DFT results

| formula | symmetry | theory | remark | result |
|---|---|---|---|---|
| YBiO2F2 | P-4m2, tetragonal | r2SCAN | - | energy above hull 100 meV/atom; cohesive energy 5.30 eV/atom; density 7.25 g/cm³; formation energy with spin-orbit coupling -2.902 eV/atom |
| CeMgTcN3 | P21/m, monoclinic | r2SCAN | - | formation energy -0.96 eV per atom |
| MoRh4Ir | Cmmm, orthorhombic | r2SCAN | - | states at the Fermi level 0.77 per eV per atom |
| Fe4Ni5Rh4 | I4/m, tetragonal | r2SCAN | - | site moments (Fe) 3.23 μB; site moments (Rh) 0.79 μB |
| SnNb(PO4)3 | R3c, rhombohedral | r2SCAN | - | mean Bader basin volume (Sn) 9.1 Å³; mean Bader basin volume (Nb) 8.9 Å³; mean Bader basin volume (P) 2.8 Å³; mean Bader basin volume (O) 16.5 Å³ |
| Ta2Nb3In | P4/mmm, tetragonal | r2SCAN | - | states at the Fermi level 0.77 per eV per atom |
| Ti3Sb | Pmmn, orthorhombic | r2SCAN | - | states at the Fermi level 0.77 per eV per atom |
| RbScIn2Cl6 | R-3, rhombohedral | r2SCAN+rVV10 | - | electron mass (in the ab plane) 5.5 m_e; electron mass (along c) 3.5 m_e |
| MgInBr3 | Pnma, orthorhombic | r2SCAN+rVV10 | - | formation energy -1.32 eV per atom |
| CsMgI3 | P63/mmc, hexagonal | r2SCAN+rVV10 | - | mean Bader basin volume (Cs) 41.4 Å³; mean Bader basin volume (Mg) 6.4 Å³; mean Bader basin volume (I) 50.9 Å³ |
| Zr4MoRu3 | P4/mmm, tetragonal | r2SCAN | - | magnetic moment 0.00 μB per atom |
| BaSrCaZn | P4mm, tetragonal | r2SCAN | - | density 3.38 g/cm³ |
| Cs2PaOI5 | I4mm, tetragonal | r2SCAN+rVV10 shifted to the HSE06 gap | - | refractive index at long wavelengths 1.91; electronic permittivity 3.63; refractive index at 589 nm 1.97; birefringence at long wavelengths 0.012; birefringence at 589 nm 0.017; Abbe number 17 |
| TaMnNi6 | P4/mmm | r2SCAN | - | volume 11.6 Å³ per atom |
| Cu2InAlTe4 | I-42m, tetragonal | r2SCAN+rVV10 | - | elastic constant (C11) 75.1 GPa; elastic constant (C12) 46.2 GPa; elastic constant (C13) 45.5 GPa; elastic constant (C33) 76.9 GPa; elastic constant (C44) 32.5 GPa; elastic constant (C66) 33.7 GPa |
| Sr3MgPt8 | R3m, rhombohedral | r2SCAN | - | electrons per atom (filled shells, Pt 5d) 9.2; band centre from the Fermi level (filled shells, Pt 5d) -3.19 eV |
| ScZr2Sb | Cmcm, orthorhombic | r2SCAN | - | absorption of a small sphere in water (400 to 700 nm) 15 μm²/μm³; absorption of a small sphere in water (700 to 1350 nm) 6.1 μm²/μm³ |
| Ca2La3Pd2 | C2/m, monoclinic | r2SCAN | - | quadrupole coupling size (Pd) 121 MHz; highest NQR line (Pd) 34.6 MHz |
| TlSmSe2 | R-3m, rhombohedral | r2SCAN+rVV10 | - | bulk modulus 44 GPa |
| T-GdTaO4 | - | r2SCAN | - | field gradient Vzz (Gd) -4.28 ×10²¹ V/m²; field gradient's asymmetry (Gd) 0.00; quadrupole coupling size (Gd) 131 MHz; highest NQR line (Gd) 65.7 MHz; field gradient Vzz (Ta) 20.1 ×10²¹ V/m²; field gradient's asymmetry (Ta) 0.00 |
| Sc7Au2Se2 | Imm2, orthorhombic | r2SCAN | - | states at the Fermi level per eV per atom of its element (Sc 3d) 0.91; states at the Fermi level per eV per atom of its element (Au 5d) 0.091; states at the Fermi level per eV per atom of its element (Se 4p) 0.034 |
| HfZr3Fe8 | R3m, rhombohedral | r2SCAN | - | mean Bader basin volume (Hf) 14.8 Å³; mean Bader basin volume (Zr) 14.4 Å³; mean Bader basin volume (Fe) 14.9 Å³ |
| NaTbO2 | I41/amd, tetragonal | HSE06 | 4f levels left out | calculated band gap 5.63 eV |
| Zr3Mo | Imm2, orthorhombic | r2SCAN | - | interband ε2 (0.5 eV) 105; interband ε2 (0.75 eV) 61; interband ε2 (1 eV) 45; interband ε2 (1.25 eV) 34; interband ε2 (1.5 eV) 26; interband ε2 (2 eV) 20 |
| BaIrSn2Ge | I4mm, tetragonal | r2SCAN | - | electrons per atom (filled shells, Ba 5p) 6.0; band centre from the Fermi level (filled shells, Ba 5p) -13.33 eV; electrons per atom (filled shells, Ir 5d) 8.2; band centre from the Fermi level (filled shells, Ir 5d) -2.63 eV; electrons per atom (filled shells, Sn 5s) 1.5; band centre from the Fermi level (filled shells, Sn 5s) -7.16 eV |
| Cu2ZrF8 | I222 | r2SCAN | - | electron mass (along b) 25 m_e |
| Y8SeS3 | R-3m | r2SCAN+rVV10 | - | resistivity times mean free path along worst axis 38.3 ×10⁻¹⁶ Ω m² |
| NbFe2B2 | I4/mmm | r2SCAN | - | electrons per atom (filled shells, Nb 4d) 4.1; band centre from the Fermi level (filled shells, Nb 4d) -3.50 eV; electrons per atom (filled shells, Fe 3d) 6.7; band centre from the Fermi level (filled shells, Fe 3d) -3.17 eV; electrons per atom (filled shells, B 2p) 2.7; band centre from the Fermi level (filled shells, B 2p) -4.49 eV |
| SrVMoO6 | P1, triclinic | r2SCAN+U | - | gap slope with pressure -14.3 meV/GPa; calculated gap slope with log volume 1.26 eV; calculated least direct gap slope with log volume 1.47 eV; log moment slope with log volume 0.20; hydrostatic bulk modulus 88.2 GPa |
| Y2BiAs | R-3m | r2SCAN+rVV10 | - | formation energy -1.46 eV per atom |
| RbNa3(NO3)4 | R32 | r2SCAN shifted to the HSE06 gap | - | onset of direct absorption at 1 per μm 5.65 eV; calculated onset above band gap 0.69 eV; onset of direct absorption at 10 per μm 6.52 eV; direct absorption at 589 nm 0.00 per μm; efficiency of an ideal solar cell 0.5 μm thick by direct absorption 0.0 % |
| HfZrRh2 | Cmcm | r2SCAN | - | permittivity at 633 nm (ε1) -0.21; permittivity at 633 nm (ε2) 20 |